Simulation summary

When the neutral Va_{Te} defect (next to 1 V and 2 Zr) in a sheet of ZrVTe₄ (supercell of 36 atoms) is calculated with hybrid DFT (HSE06), the near-Fermi-level density of states (DOS, window half-width ≈ 0.4 eV) is 0.201 states/eV per atom, the degree of spin polarisation around E_F is 16.24 % and the highest spin moment of any atom is 2.063 μ_B. When Ti2IrCo2NiAl2 (P-4m2) is calculated with N12 (remark: doubtful: the average over energy may be far from the value at the Fermi level itself, and can even change the other way), the near-Fermi-level density of states (DOS, window half-width ≈ 0.4 eV) is 0.647 states/eV per atom.